DFT results

SrPd₃Be (No. 221) / r2SCAN / formation enthalpy: -0.5 eV per atom